First-principles data

compound; symmetry; case; method; remark; result
diamond cubic Si; Fd-3m; vanadium (V, which isn't a vacancy) on Si's site; HSE06; "not converged with the cell's size; this method missed its lab check on levels"; emission width at 300 K (electron capture at charge 0) 0.25 eV
lone manganese atom on a free-standing one-layer 1H-WS₂ membrane with a small pore of two neighbouring missing S columns; -; -; r²SCAN+rVV10; this method missed its lab check; "binding energy (at its deepest site, against the free atom, positive if bound) 3.21 eV; energy relative to the free atom (at the transition state for passing through) -0.49 eV; energy relative to bulk Mn (at its deepest site) 0.25 eV; energy relative to bulk Mn (at the transition state for passing through) 2.97 eV; energy relative to an adatom on the pristine sheet (at its deepest site) -2.58 eV; energy relative to an adatom on the pristine sheet (at the transition state for passing through) 0.14 eV"
gaseous CHF3; -; name: trifluoromethane; ωB97M-V//ωB97X-D3(BJ); "not checked against measurements; the ion is at best metastable"; "adiabatic electron affinity (the anion is in loosely held pieces) -0.95 eV; anion vertical detachment energy (the anion is in loosely held pieces) 3.34 eV"
vacuum-separated Hf₀.₅Zr₀.₅O₂ (001) slab containing 6 cation planes and constructed from the non-centrosymmetric orthorhombic structure (space group Pca2_1); -; polar axis c, Hf and Zr in alternate planes, at -3% biaxial strain, with 1 × (OH⁻ added on the positive face and H⁺ added on the negative face) per 25 Å² cell; PBEsol on r²SCAN+rVV10 geometries; "not checked against measurements; rough, as the bare film leaves this phase"; energy change from the bare film (per pair of charges put on the faces, taking up H2O, negative if favorable) -0.633 eV